DFT results

silanol-terminated SiO2 (α-cristobalite, (101) face) with 4.9 single ≡Si–OH sites per nm², N atom (in C8H22HfN3; bonded to 2 H and Hf; accepting an H bond from O) of the adsorbed product of the step O-Hf(NEt2)3* + NH3 → O-Hf(NH2)(NEt2)2* + HNEt2 (earlier: Hf(NEt2)4 binds at O-H and loses NEt2 as HNEt2), coverage 0.61 × 10¹⁴ cm⁻²
functional: r2SCAN ΔSCF on r2SCAN+rVV10 geometries
remark: not checked against measurements; the product may have lower forms
N 1s CLS relative to N coordinated to 3 H in an isolated NH3 molecule: -2.14 eV
N 1s initial-state shift vs. N bound to 3 H in NH3(g): 0.15 eV
final-state component ΔE_final of the N 1s shift from N bonded to 3 H in NH3 gas: -2.29 eV